Computed values

| compound | space group | system | functional | result |
|---|---|---|---|---|
| HfAuGa | F-43m | at T = 600 K | r2SCAN | lattice thermal conductivity 7.8 W/(m K); isotopically pure lattice thermal conductivity 7.9 W/(m K); lattice thermal conductivity in 100 nm grains 4.4 W/(m K); lattice thermal diffusivity 3.8 mm²/s; isochoric heat capacity 2.04 MJ/(m³ K); heat capacity weighted anharmonic linewidth percent of frequency 1.1 |
| Al2(HPO3)3 | P63/m | at 300 K | r2SCAN | lattice thermal conductivity 6.1 W/(m K); isotopically pure lattice thermal conductivity 6.2 W/(m K); lattice thermal conductivity in 100 nm grains 4.0 W/(m K); lattice thermal diffusivity 3.0 mm²/s; isochoric heat capacity 2.01 MJ/(m³ K); heat capacity weighted anharmonic linewidth percent of frequency 1.8 |
| SrCaY4S8 | R3m | at T = 600 K | r2SCAN+rVV10 | lattice thermal conductivity (a) 2.0 W/(m K); lattice thermal conductivity (b) 2.0 W/(m K); lattice thermal conductivity (c) 2.1 W/(m K) |
| MgFeRhO4 | P4_122 | at T = 600 K | r2SCAN+U | lattice thermal conductivity (a) 10 W/(m K); lattice thermal conductivity (b) 10 W/(m K); lattice thermal conductivity (c) 11 W/(m K) |
| Zn2CoTeO6 | C2/c | at T = 300 K | r2SCAN+U | lattice thermal conductivity 11 W/(m K); isotopically pure lattice thermal conductivity 11 W/(m K); lattice thermal conductivity in 100 nm grains 5.3 W/(m K); lattice thermal diffusivity 4.0 mm²/s; isochoric heat capacity 2.74 MJ/(m³ K); heat capacity weighted anharmonic linewidth percent of frequency 1.7 |
| CaFeAsF | P4/nmm | at 300 K | r2SCAN | lattice thermal conductivity (a) 8.7 W/(m K); lattice thermal conductivity (b) 8.7 W/(m K); lattice thermal conductivity (c) 3.9 W/(m K) |
| LaZnAl11O19 | P63mc | at 600 K | r2SCAN | lattice thermal conductivity (a) 4.2 W/(m K); lattice thermal conductivity (b) 4.2 W/(m K); lattice thermal conductivity (c) 3.4 W/(m K) |
| AlGeS | R-3m | at T = 300 K | r2SCAN+rVV10 | lattice thermal conductivity (a) 34 W/(m K); lattice thermal conductivity (b) 34 W/(m K); lattice thermal conductivity (c) 3.4 W/(m K) |
| LaSnSbO6 | P312 | at 600 K | r2SCAN | lattice thermal conductivity 4.2 W/(m K); isotopically pure lattice thermal conductivity 4.2 W/(m K); lattice thermal conductivity in 100 nm grains 3.3 W/(m K); lattice thermal diffusivity 1.6 mm²/s; isochoric heat capacity 2.68 MJ/(m³ K); heat capacity weighted anharmonic linewidth percent of frequency 2.3 |
| Tm2Si2O7 | C2/m | at 600 K | r2SCAN | lattice thermal conductivity 4.3 W/(m K); isotopically pure lattice thermal conductivity 4.3 W/(m K); lattice thermal conductivity in 100 nm grains 3.1 W/(m K); lattice thermal diffusivity 1.5 mm²/s; isochoric heat capacity 2.91 MJ/(m³ K); heat capacity weighted anharmonic linewidth percent of frequency 3.8 |
| LaScGe2O7 | C2 | at 300 K | r2SCAN | lattice thermal conductivity 3.7 W/(m K); isotopically pure lattice thermal conductivity 3.8 W/(m K); lattice thermal conductivity in 100 nm grains 2.8 W/(m K); lattice thermal diffusivity 1.7 mm²/s; isochoric heat capacity 2.26 MJ/(m³ K); heat capacity weighted anharmonic linewidth percent of frequency 2.3 |
| Ag2CuMnO4 | P2/m | at 300 K | r2SCAN+U | lattice thermal conductivity 13 W/(m K); isotopically pure lattice thermal conductivity 14 W/(m K); lattice thermal conductivity in 100 nm grains 9.4 W/(m K); lattice thermal diffusivity 4.9 mm²/s; isochoric heat capacity 2.75 MJ/(m³ K); heat capacity weighted anharmonic linewidth percent of frequency 1.6 |